{"formula": "Ge2WN4", "sg": "P63/mmc, No. 194", "case": "no spin", "xc": "r2SCAN meta-GGA", "atomic volume [Å3/atom]": 11.5}
{"formula": "Fe3GaO4F4", "sg": "Pm", "xc": "r2SCAN+U", "magnetic moment [μ_B/atom]": 0.00}
{"formula": "YZnGaO4 (yttrium zinc gallium oxide)", "sg": "P4/nbm, No. 125", "xc": "r2SCAN meta-GGA", "atomic volume [Å3/atom]": 12.8}
{"formula": "HgNiSe2", "sg": "P3", "case": "no spin", "xc": "r2SCAN+rVV10", "atomic volume [Å3/atom]": 21.6}
{"formula": "Cu2Mn3Te4 (copper manganese telluride)", "sg": "Pbcn, No. 60", "xc": "r2SCAN meta-GGA", "density ρ [g/cm3]": 6.42, "atomization energy per atom [eV/atom]": 3.29}
{"formula": "Cu4HfO4 (copper hafnium oxide)", "sg": "P21, No. 4", "xc": "r2SCAN meta-GGA", "calculated VBM–CBM gap [eV]": 0.61}
{"formula": "Fe2TiO4 (iron titanium oxide)", "sg": "P2/c, No. 13", "xc": "r2SCAN+U", "largest atomic magnetic moment [μ_B]": 3.40, "Js [T]": 0.00, "FM stabilisation energy against the most favourable competing order [meV per magnetic atom]": -13, "measured": "Fe2TiO4 (phase not stated): ordered moment 4.2 μB (for Fe, 4.2 K); Fe2TiO4 (spinel, Fd-3m): saturation moment per atom 0.0514 μB"}
{"formula": "RhGa3P2 (rhodium gallium phosphide)", "sg": "Cmc21, No. 36", "case": "no spin", "xc": "r2SCAN+rVV10", "atomic volume [Å3/atom]": 18.0}